{"compound": "chalcopyrite-type ZnSnSb2", "system": "-0.75% biaxial strain in the (110) plane", "method": "optB88-vdW", "atomic volume [Å³ per atom]": 32.2}
{"compound": "ordered Sc0.5Al0.5N", "space_group": "P4/nmm, #129", "system": "at 3 GPa", "method": "SOGGA", "atomic volume [Å³ per atom]": 9.7}
{"compound": "ScInN2", "space_group": "P2/m", "method": "LDA", "min. optical phonon freq. at Γ (imag. as negative) [cm⁻¹]": 112.7}
{"compound": "In2AlAs3", "space_group": "Cm, #8", "method": "PBEsol", "min. optical phonon freq. at Γ (imag. as negative) [cm⁻¹]": 13.45}
{"compound": "Mg3Sc2Os", "space_group": "P4/mmm", "method": "r²SCAN+SOC", "formation energy from the elements [eV/atom]": -0.26}
{"compound": "CaIrFeGe2", "space_group": "F222, #22", "method": "LDA", "average DOS within approximately ±0.4 eV of the Fermi level [states/eV per atom]": 0.802, "electron spin polarization in an energy window around E_F [%]": -46.52, "largest local magnetic moment (spin contribution) [μB]": 1.224}
{"compound": "Hf3PtAl3Si2", "space_group": "P-62m, #189", "method": "PBEsol", "compression modulus [GPa]": 147}
{"compound": "LaInSeS", "space_group": "Pm", "method": "WC", "min. optical phonon freq. at Γ (imag. as negative) [cm⁻¹]": 47.18}
{"compound": "SrAuCuSi2", "space_group": "I-4m2, #119", "system": "-1.6% uniaxial strain along [001]", "method": "r²SCAN", "min. optical phonon freq. at Γ (imag. as negative) [cm⁻¹]": 67.33}
{"compound": "ZnCrO3", "space_group": "R-3, #148", "method": "HSE06", "remark": "doubtful: the run may have ended in a false, metastable or unconverged electronic or spin state; without LO-TO splitting", "maximum zone-center phonon frequency (no LO-TO splitting) [cm⁻¹]": 700}
{"compound": "MgY2SiO6", "space_group": "R-3, #148", "method": "LDA", "m_e* [m_e]": 1.27}
{"compound": "InSiTe2S", "space_group": "C2, #5", "method": "BEEF-vdW", "harmonic mean of the directional hole effective masses [m_e]": 0.567, "energy relative to the composition-weighted average of InSiTe3 and InSiS3 in their P-31m forms [meV atom⁻¹]": 9.114}
{"compound": "LaPtSb", "space_group": "F-43m, #216", "method": "PBEsol", "remark": "doubtful: the gap is so narrow that the bands may be inverted", "harmonic mean of the directional hole effective masses [m_e]": 0.071}
{"compound": "ScPS2", "space_group": "C2/c, #15", "method": "HISS", "calculated E_g [eV]": 0.00}
{"compound": "Zr8Fe3Ni", "space_group": "P422, #89", "method": "LAK", "average DOS within approximately ±0.4 eV of the Fermi level [states/eV per atom]": 0.898}
{"compound": "Mn3V2O8", "space_group": "P-1, #2", "system": "on the lattice of Zn3V2O8", "method": "PBE0", "net magnetization [Bohr magnetons per atom]": 1.15}
{"compound": "HfNb3Ga2N2", "space_group": "P3m1, #156", "method": "r²SCAN", "calculated E_g [eV]": 0.00}
{"compound": "ordered Mg0.2Zn0.8Se", "space_group": "I-4m2, #119", "system": "-3% biaxial strain in the (001) plane", "method": "PBEsol", "static ε_r": 9.5}
{"compound": "ordered CuS0.5Te0.5", "space_group": "P-4m2, #115", "method": "MACE-MPA-0 (machine-learned potential)", "min. optical phonon freq. at Γ (imag. as negative) [cm⁻¹]": 74.14}
{"compound": "Ca2AlNbO6", "space_group": "I4/m, #87", "method": "HSE06", "atomic volume [Å³ per atom]": 11.0}
{"compound": "Sr2CAs2ClBr", "space_group": "Cm", "system": "-1.5% uniaxial strain along [010], other dimensions held", "method": "SevenNet-0+D3(BJ) (machine-learned potential)", "remark": "doubtful: it relaxed to a cell whose proportions differ from the given one's by over 8%", "min. optical phonon freq. at Γ (imag. as negative) [cm⁻¹]": 51.24}
{"compound": "BaSb2B2O7", "space_group": "R32, #155", "method": "PBEsol", "min. optical phonon freq. at Γ (imag. as negative) [cm⁻¹]": 63.12, "ε_∞ (isotropic average)": 4.349, "directionally averaged long-wavelength refractive index": 2.085, "optical birefringence (extraordinary minus ordinary)": -0.294}
{"compound": "MgCdZn2Te4", "space_group": "Cm", "method": "PBEsol+D3(BJ)", "m_e* [m_e]": 0.10}
{"compound": "HfTi2O6", "space_group": "Cm, #8", "method": "PBEsol", "harmonic mean of the directional hole effective masses [m_e]": 1.580}